Computed values

1. monoclinic LaAlTa₂O₈ in Cm, #8, V_Ta[0] (site 2 of 2), 48-atom host supercell: GGA-PBEsol net magnetic moment of the simulation cell (spin only) 1 μ_B, largest local spin magnetic moment μ_spin 0.345 μ_B